{"formula": "Ca3Rh4In4", "sg": "I-43m", "xc": "DFT-r2SCAN", "DOS at the Fermi level [per eV per atom]": 0.45}
{"formula": "half-Heusler TiCoAs", "sg": "F-43m", "xc": "DFT-r2SCAN", "shortest Co–As distance [angstrom]": 2.41, "shortest Ti–Co distance [angstrom]": 2.41}
{"formula": "CoPtSe4", "sg": "C2/m", "xc": "r²SCAN+rVV10", "ε2^inter(3 eV)": 13, "ε2^inter(5 eV)": 5.5}
{"formula": "BaAu", "sg": "Pm-3m", "xc": "DFT-r2SCAN", "mean imaginary dielectric constant ε₂ due to interband transitions at wavelengths of 800 to 2500 nm": 3.7}